At the harmonic transition-state theory on RPBE//rev-vdW-DF2 level, the reaction Ti(N(CH3)2)2Cl2* → Ti(CH3NCH2)(N(CH3)2)Cl2* + H* on Al-terminated γ-TiAl(110) precovered with 17.5 Al per nm² (cell cross-section 1.37 nm^2) (remark: the barrier may be too high, as the path starts above the reactants' lowest state; the barrier may be too low, as DFT didn't follow the whole path; may be too fast, as any rise to the separated fragments isn't counted) shows a log10 of the reactive sticking probability at 300 °C of -19.2.
According to DD-r2SCAN, the complex formed by antisite carbon on the silicon sublattice and fluorine at an interstitial site in 4H-SiC (h configuration on the Si sublattice, M(q = 0) = 1 μ_B, M(q = -1) = 0 μ_B, with the q = -1 state metastable) (remark: one charge is never the lowest (negative U); the pair isn't bound at some charges; such barriers missed their lab check, and real ones can be far lower) has a classical e⁻ capture barrier (CCD curve crossing, q$_{initial}$ = 0) of 0.01 eV, an activation barrier for capture of an electron at charge 0, Marcus model of 0.05 eV and a non-radiative hole-capture barrier by Marcus theory, starting from charge state -1 of 1.53 eV.
At the harmonic transition-state theory on rev-vdW-DF2 level, the reaction Ru(cyclo[CH2CHCHCHCHCH])(PhEt)* → Ru(PhEt)* + cyclo[CH2CHCHCHCHCH]* on Ru(10-15) (PhEt: ethylbenzene) (remark: this method missed its lab check on barriers; an adsorbate's ring lies on the surface, and has nearly left its metal) shows a base-10 logarithm of the forward reaction rate constant in s⁻¹ at 200 °C of 9.7, a base-10 logarithm of the forward reaction rate constant in s⁻¹ at 300 °C of 10.2, a base-10 logarithm of the forward reaction rate constant in s⁻¹ at 400 °C of 10.6 and a log10 k$_{b}$ (s⁻¹ per site, unit coverages) at 300 °C of 3.2.
According to DFT-r2SCAN, InAlP$_{2}$ in the P-4m2 structure with 6.25% substitution of Al by Zn (6.8×10²⁰ cm⁻³) (neutral dopants arranged periodically in an ordered alloy, fixed undoped r2SCAN cell, without spin-orbit interaction) (remark: not checked against measurements) has a free-hole count per dopant of 1.